[DFT (r2SCAN)] Pt (Fm3̄m), Ta solute atom at an Pt lattice site, coherent TB on (111), (remark: not checked against measurements; the reference site may not be converged): segregation energy at the site closest to the fault plane (negative = bound) = -0.040 eV, E_seg at the most stable site near the fault, negative for binding = -0.045 eV
[r2SCAN + a wind-force scattering model] Pt₂Si (I4/mmm), jump of one matrix silicon atom into an adjacent vacant silicon site, jump vector (-0.5, 0.5, -0.5) in fractional coordinates, jump length 4.08 Å (remark: this method missed its lab check; the calculated sign isn't robust; its sign is often wrong in transition metals; the jump passes through an intermediate minimum): wind effective valence times resistivity, K, with the current parallel to the atomic jump (negative sign for a wind force along the electron flow) = 11 μΩ·cm, product of resistivity and wind effective charge number, K, current along the c axis (negative if the atom is pushed with the electrons) = 69 μΩ·cm, electron wind force coefficient K, ρZ*_wind, for I ⊥ c axis (negative if the atom is driven along the electron flow) = -56 μΩ·cm
[B3LYP-D4/C-PCM] third transition state (TS3) in the mechanism by which HF breaks the Si–Ge bond of SiH₂F-GeH₃ (a cluster representing SiGe) in water, 3 further explicit waters, etchant at 1 mol/L, associative path; at this point: 2 H transfers: silicon–germanium separation along the bond to the leaving group = 3.542 Å, abs(ν_imag) = 413 1/cm
[HSE06//r2SCAN+rVV10] single nickel adatom on a bare GaN(101̄0) surface (remark: the same calculation in r2SCAN+rVV10 missed its lab check on barriers; functionals disagree on its spin): Ea for hopping along the second-fastest diffusion direction = 1.345 eV